Simulation summary

According to r2SCAN+D4, beta-diarsenic tritelluride (R-3m) has a modulus of rigidity of 21 GPa and a Young's modulus E of 52 GPa.
At the r2SCAN+rVV10 level, PbPoO3 (R3c) shows a calculated bandgap energy of 3.0 eV.
At the r2SCAN+rVV10 level, orthorhombic Ir3Sn2Sb (Cmcm) shows a V/N of 19 Å3/atom.
At the r2SCAN+rVV10 level, K2HfWO6 (Fm-3m) shows a V/N of 13 Å3/atom.
At the r2SCAN meta-GGA level, the (0001) surface of LiNbO3-type ZnSnO3 (R3c) (remark: may be polar) shows a surface formation energy of 1.6 J/m².
At the r2SCAN+rVV10 level, monoclinic Dy5S7 (C2/m) shows a bulk modulus of 88 GPa.
According to r2SCAN meta-GGA, hexagonal PrCd3P3 (P6_3/mmc) (remark: 4f levels left out) has a calculated bandgap energy of 0.6 eV.
According to r2SCAN+rVV10, hexagonal Ba3O (P6_3/mcm) has a maximum local magnetic moment of 0.06 μ_B, a magnetization of 0.08 T and a magnitude of the spin polarisation of the Fermi-level density of states of 20 %.